DFT results

At the MACE-MPA-0 (machine-learned potential) level, trigonal Ta2Re2S5Te3 (P3m1) (remark: doubtful: it includes the strain energy of another functional's geometry) shows an E_form of -0.48 eV atom⁻¹. According to SevenNet-l3i5 (machine-learned potential), monoclinic Al2Ti2O7 (C2/c) (remark: doubtful: it relaxed to a cell whose proportions differ from the given one's by over 8%) has an E_form of -3.00 eV atom⁻¹. According to PET-OMat-S+D3(BJ) (machine-learned potential), trigonal HfSn3S8 (P3m1) has an E_form of -0.84 eV atom⁻¹. At the PET-OMat-S (machine-learned potential) level, cubic MoCr4In (F-43m) shows an E_form of 0.15 eV atom⁻¹. At the SOGGA level, monoclinic Ba2GeO2S2 (P2_1/m) (remark: doubtful: it includes the strain energy of another functional's geometry) shows an E_form of -2.02 eV atom⁻¹. According to AM05, tetragonal Sc4CoAg3 (P4/mmm) (remark: doubtful: it includes the strain energy of another functional's geometry) has an E_form of -0.29 eV atom⁻¹. According to r2SCAN meta-GGA, trigonal PbSnZnSe3 (P3m1) (remark: doubtful: it relaxed to a cell whose proportions differ from the given one's by over 8%) has an E_form of -0.51 eV atom⁻¹. According to rev-vdW-DF2, trigonal TaMo3Se7Te (P3m1) has an E_form of -0.65 eV atom⁻¹.